DFT results

The (112) surface of TiMo3 (Immm) was studied in the study of adsorption in HSE06+D4 (starting from r2SCAN's structures), where its hydrogen adsorption energy E$_{ads}$ at the HSE06-D4 level equals -1.14 eV. Within the study of adsorption in HSE06+D4 (starting from r2SCAN's structures), a (0001) slab of Ga$_3$GeTi$_{12}$ (No. 187) (remark: on one of two sides that nearly tie) is found to have a hydrogen adsorption energy E$_{ads}$ at the HSE06-D4 level of -1.63 eV. Within the study of adsorption in HSE06+D4 (starting from r2SCAN's structures), a (201) slab of N$_4$Tb$_3$Th (No. 65) is found to have a hydrogen adsorption energy E$_{ads}$ at the HSE06-D4 level of -0.31 eV. Within the study of adsorption in HSE06+D4 (starting from r2SCAN's structures), a (011) slab of NbWZr (No. 74) is found to have a hydrogen adsorption energy E$_{ads}$ at the HSE06-D4 level of -1.35 eV. Within the study of adsorption in HSE06+D4 (starting from r2SCAN's structures), the (110) surface of B2 RuAl (Pm-3m) is found to have a hydrogen adsorption energy E$_{ads}$ at the HSE06-D4 level of -1.05 eV, an energy of adsorption of CO from the D4-corrected HSE06 hybrid functional of -2.58 eV and a hydrogen adsorption energy minus CO adsorption energy from HSE06 with the D4 dispersion correction of 1.53 eV. The (130) surface of V3GaC (Cmcm) was studied in the study of adsorption in HSE06+D4 (starting from r2SCAN's structures), where its hydrogen adsorption energy E$_{ads}$ at the HSE06-D4 level equals -1.28 eV, its chlorine adsorption energy E$_{ads}$ at the HSE06-D4 level equals -2.40 eV and its HSE06-D4 adsorption energy of H relative to that of Cl equals 1.11 eV. A (11$\bar{2}$1) slab of HfRhSn (No. 189) was studied in the study of adsorption in HSE06+D4 (starting from r2SCAN's structures), where its hydrogen adsorption energy E$_{ads}$ at the HSE06-D4 level equals -0.97 eV. Within the study of adsorption in HSE06+D4 (starting from r2SCAN's structures), a (001) slab of Nb$_3$Te$_2$ (No. 139) is found to have a hydrogen adsorption energy E$_{ads}$ at the HSE06-D4 level of 0.19 eV, a nitrogen adsorption energy E$_{ads}$ at the HSE06-D4 level of 2.08 eV and a HSE06-D4 adsorption energy of H relative to that of N of -1.90 eV. A (110) slab of GaKTe$_2$ (No. 122) was studied in the study of adsorption in HSE06+D4 (starting from r2SCAN's structures), where its hydrogen adsorption energy E$_{ads}$ at the HSE06-D4 level equals 0.92 eV. A (001) slab of MoNZr (No. 129) was studied in the study of adsorption in HSE06+D4 (starting from r2SCAN's structures), where its hydrogen adsorption energy E$_{ads}$ at the HSE06-D4 level equals 0.40 eV. A (31$\bar{2}$) slab of Ag$_5$Au$_4$Zn$_2$ (No. 12) was studied in the study of adsorption in HSE06+D4 (starting from r2SCAN's structures), where its hydrogen adsorption energy E$_{ads}$ at the HSE06-D4 level equals -0.06 eV, its chlorine adsorption energy E$_{ads}$ at the HSE06-D4 level equals -1.17 eV and its HSE06-D4 adsorption energy of H relative to that of Cl equals 1.11 eV. A (110) slab of CuK$_2$P (No. 63) (slab: large) was studied in the study of adsorption in HSE06+D4 (starting from r2SCAN's structures) (remark: at this coverage), where its hydrogen adsorption energy E$_{ads}$ at the HSE06-D4 level equals -0.03 eV. Within the study of adsorption in HSE06+D4 (starting from r2SCAN+rVV10's structures), a (010) slab of AlGaTe$_3$ (No. 9) is found to have a hydrogen adsorption energy E$_{ads}$ at the HSE06-D4 level of 0.55 eV. Within the study of adsorption in HSE06+D4 (starting from r2SCAN's structures), a (130) slab of B$_3$CoMo$_3$ (No. 63) is found to have a hydrogen adsorption energy E$_{ads}$ at the HSE06-D4 level of -1.05 eV. The (110) surface of Hf5Rh3 (P4/mmm) was studied in the study of adsorption in HSE06+D4 (starting from r2SCAN's structures), where its hydrogen adsorption energy E$_{ads}$ at the HSE06-D4 level equals -1.07 eV. Within the study of adsorption in HSE06+D4 (starting from r2SCAN's structures), a (100) slab of YAP (AlO$_3$Y) is found to have a hydrogen adsorption energy E$_{ads}$ at the HSE06-D4 level of 0.92 eV. A (001) slab of Ac$_3$Au$_3$InMg$_2$ (No. 38) was studied in the study of adsorption in HSE06+D4 (starting from r2SCAN's structures) (remark: on one of two sides that nearly tie), where its hydrogen adsorption energy E$_{ads}$ at the HSE06-D4 level equals -0.48 eV and its hydrogen adsorption energy minus CO adsorption energy from HSE06 with the D4 dispersion correction equals 0.86 eV. A (103) slab of LaRh$_5$Si$_2$ (No. 71) was studied in the study of adsorption in HSE06+D4 (starting from r2SCAN's structures), where its hydrogen adsorption energy E$_{ads}$ at the HSE06-D4 level equals -0.97 eV, its energy of adsorption of CO from the D4-corrected HSE06 hybrid functional equals -2.53 eV and its hydrogen adsorption energy minus CO adsorption energy from HSE06 with the D4 dispersion correction equals 1.56 eV. The (001) surface of BaPd5Sn3 (Cmcm) was studied in the study of adsorption in HSE06+D4 (starting from r2SCAN's structures), where its hydrogen adsorption energy E$_{ads}$ at the HSE06-D4 level equals -0.63 eV, its energy of adsorption of CO from the D4-corrected HSE06 hybrid functional equals -1.53 eV and its hydrogen adsorption energy minus CO adsorption energy from HSE06 with the D4 dispersion correction equals 0.90 eV. Within the study of adsorption in HSE06+D4 (starting from r2SCAN's structures), a (130) slab of C$_2$GaHf$_4$ (No. 63) is found to have a hydrogen adsorption energy E$_{ads}$ at the HSE06-D4 level of -1.54 eV, a chlorine adsorption energy E$_{ads}$ at the HSE06-D4 level of -3.01 eV and a HSE06-D4 adsorption energy of H relative to that of Cl of 1.47 eV. A (010) slab of CsSe$_3$Sn (No. 2) (slab: large) was studied in the study of adsorption in HSE06+D4 (starting from r2SCAN+rVV10's structures), where its hydrogen adsorption energy E$_{ads}$ at the HSE06-D4 level equals 0.52 eV. Within the study of adsorption in HSE06+D4 (starting from r2SCAN's structures), a (011) slab of CoNiSi$_2$ (No. 11) is found to have a hydrogen adsorption energy E$_{ads}$ at the HSE06-D4 level of -0.56 eV, an energy of adsorption of CH$_3$ from the D4-corrected HSE06 hybrid functional of -0.42 eV and a hydrogen adsorption energy minus CH$_3$ adsorption energy from HSE06 with the D4 dispersion correction of -0.14 eV. A (001) slab of Pd$_3$Sn$_4$ (No. 12) was studied in the study of adsorption in HSE06+D4 (starting from r2SCAN's structures), where its hydrogen adsorption energy E$_{ads}$ at the HSE06-D4 level equals -0.03 eV, its energy of adsorption of CO from the D4-corrected HSE06 hybrid functional equals -0.90 eV and its hydrogen adsorption energy minus CO adsorption energy from HSE06 with the D4 dispersion correction equals 0.87 eV. Within the study of adsorption in HSE06+D4 (starting from r2SCAN+rVV10's structures), the (0001) surface of 2H-SnS2 (P-3m1) is found to have a hydrogen adsorption energy E$_{ads}$ at the HSE06-D4 level of 0.98 eV.